First-principles data

scalar-relativistic r2SCAN run on xenon–hafnium neutral-atom pair in isolation, lowest-lying electronic state obtained finished: HOMO energy at 0.4 Å = -5.00 eV, HOMO energy at 0.45 Å = -4.58 eV, HOMO energy at 0.5 Å = -4.96 eV, HOMO energy at 0.6 Å = -4.41 eV, HOMO energy at 0.7 Å = -4.05 eV, HOMO energy at 0.8 Å = -3.91 eV
DFT (r2SCAN) run on bixbyite In2O3, N_{O}-Si_{In} complex, charge +3, C1 symmetry, local vibrational mode: the 4th highest of 6, mostly of atoms other than the defect's N and Si finished: fraction of the mode's kinetic energy on one O atom 1.74 Å from the defect Si atom = 0.40, fraction of the mode's kinetic energy on one O atom 1.73 Å from the defect Si atom = 0.23, mode kinetic energy fraction on O at 1.83 Å from the defect Si atom (higher value of 2 such neighbors) = 0.15, fraction of the mode's kinetic energy on an O atom 1.83 Å from the defect's Si (smaller fraction of 2 such atoms) = 0.13, fraction of the mode's kinetic energy localized on the defect's N atom = 0.05
DFT-PBEsol run on Si0.5Ge0.5(100), with OH on each dimer's Si and H on its Ge, on alternate sides of the row, band of the O-H stretch of OH bonded to Si (4 modes per cell), cell area 1.2 nm² (remark: one random arrangement of the alloy) finished: intensity-weighted centroid of the harmonic frequencies = 3694 cm-1
RPBE ΔSCF on r2SCAN+rVV10 geometries run on pristine TiN(100), surface Ti atom (bonded to 5 N, and to Cl of the adsorbate; 0.1 Å above the adsorbate-free surface's top heavy atom) beside the adsorbed product of the step HfCl4 → HfCl3* + Cl*, adsorbate coverage of 0.86 per nm² (remark: its lab check passed, but had no case like this; the program warned about the relaxation's electronic state; its calibration, in a metal, may not carry over; the product may have lower forms) finished: E_B(Ti 2p3/2) (E_F = 0, calibrated to one experimental line) = 455.20 eV
detailed balance with unit sticking on r2SCAN+rVV10//rev-vdW-DF2 run on Al(CH3)I2/Mo(111) (remark: the same calculation in rev-vdW-DF2 missed its lab check on binding energies) finished: log10 of the desorption rate constant in s⁻¹ at 200 °C = -29.3, log10 of the desorption rate constant in s⁻¹ at 300 °C = -21.0, log10 of the desorption rate constant in s⁻¹ at 400 °C = -15.3
r2SCAN-D4//ωB97X-D3(BJ) run on gaseous MnI, name: manganese monoiodide (remark: not checked against measurements; probably a little low, as the bonds to iodine come out too short) finished: vertical electron affinity (VEA) = 1.17 eV, anion vertical detachment energy = 1.47 eV
DFT (LDA) run on polar orthorhombic (Pca21) ZrO2 with Y on 6.25% of the cation sites and compensating vacancies on 1.56% of the O sites, with the dopants filling adjacent cation planes in turn, normal to the polar phase's b axis, stress-free, Zr30Y2O63 cell, uniform polarization reversal through the tetragonal structure (remark: the same calculation in r2SCAN+rVV10 missed its lab check; real films switch at far lower fields) finished: forward-switching intrinsic E_c, from the steepest gradient of the energy–polarization path = 7.7 MV/cm, backward intrinsic coercive field (maximum-slope estimate from the switching path) = 9.0 MV/cm
DFT (r2SCAN) run on diffusion of the Sc vacancy in bulk Al3Sc (remark: this method missed its lab check) finished: migration energy barrier = 3.87 eV
DFT (r2SCAN) run on fluorite-type NiSi2, Rh_{Ni} (remark: not checked against measurements) finished: relaxation volume ΔV_rel = 5.1 Å3, slope of the defect formation energy versus biaxial strain in the (001) plane (tensile positive) = -31 meV/%, strain derivative of the defect formation energy under uniaxial tension along [100] = -9 meV/%
HSE06 on r2SCAN geometries run on amorphous phase of In-Ga-Zn-O with 1:3:2 cation stoichiometry, O atom (neighbours Zn at 1.95 Å (which has 4 O), Zn at 2.02 Å (3 O), In at 2.08 Å (6 O), Zn at 2.09 Å (5 O); 2.64 Å from the defect) at an O vacancy holding two H (charge 0; as two H on metals; the missing O was bonded to 1 Ga and 3 Zn; nearest metals Ga at 1.8 Å, Zn at 2.0 Å, Zn at 2.2 Å, Zn at 2.2 Å and Ga at 3.0 Å) (remark: such values missed their lab check; a learned potential made the glass) finished: ¹⁷O NMR quadrupolar coupling parameter C_Q = 2.78 MHz, η_Q = 0.74
transition-state theory on ωB97M-V//r2SCAN+rVV10 run on amorphous Al2O3 with 7.2×10¹⁴ OH/cm², MoO2Cl2 adsorbed on a full inhibitor layer of hexafluoroacetylacetone (enol) (bound by Hhfac + OH* → C5HO2F6* + H2O; 2.7 per nm²), less one molecule per cell,, 1.11 nm² supercell, gas pressure 10 Pa (remark: not checked against measurements; one patch of a glass that a learned potential made; the slab has a lower form; with estimated vibrations) finished: log₁₀ of the equilibrium fractional surface coverage of the undissociated molecule at 400 °C, reactions excluded = -10.1
LDA + Kubo-Greenwood on PBEsol geometries run on WSi2 in I4/mmm, randomly placed W atoms on Si sites, 12.2 per 100 lattice sites, or 18% of the Si sites, atoms at rest, averaged over directions (remark: not checked against measurements; the true value may be far higher, owing to localization; the host has few or slow carriers, so it may be off severalfold; spin-orbit coupling, which is left out, would probably raise it; a cell changed shape, which a film might not allow) finished: residual resistivity ρ_0 = 288 micro-ohm cm, concentration-normalised residual resistivity of the defects = 24 μΩ cm per % of sites
hybrid DFT (HSE06) run on hydrogen interstitial (H_i) in amorphous In-Zn oxide with In:Zn = 1:3, number of atoms: 153, sample index: 6 (remark: a learned potential made the glass; not checked against measurements; the RPA puts such levels lower in energy) finished: energy below the CB edge at which the formation energies of the most stable +1 site and the most stable -1 site cross (hydride only for charge -1) = -1.27 eV, (+1/-1) charge transition level below the conduction band minimum, between the most stable site of each charge state = -1.20 eV
RPBE//rev-vdW-DF2 run on SiF2I(ads) → SiF2(ads) + I(ads) on NiSi(010) (Ni/Si termination, b < a < c) finished: activation barrier relative to the adsorbed reactant = 0.25 eV
optB86b-vdW on r2SCAN geometries run on TaSi2 in P6222, #180, vacancy-mediated platinum diffusion, occupying the Ta lattice site, associated with a missing Ta atom (remark: not checked against measurements; an upper bound; activation energies built on it missed their lab check) finished: diffusion barrier along [001] = 5.47 eV, upper bound on the barrier to 3D long-range migration, E_m = 5.78 eV, energy of the highest solute–vacancy exchange transition state above the lowest-energy solute–vacancy pair = 1.77 eV
HSE06-D3(BJ)//r2SCAN+rVV10 run on LaF3(0001), ligand transfer F* + SiCl4 → Cl* + SiFCl3, which hands Cl to a top La atom (originally bonded to 9 F; already with 1 Cl in place of as many F), 1.33 nm² cell (remark: not checked against measurements; other bonds change too) finished: reaction energy from the separated reactants to the separated products = -0.65 eV, reaction energy with products still adsorbed, relative to the separated reactants = -1.38 eV, product desorption energy = 0.73 eV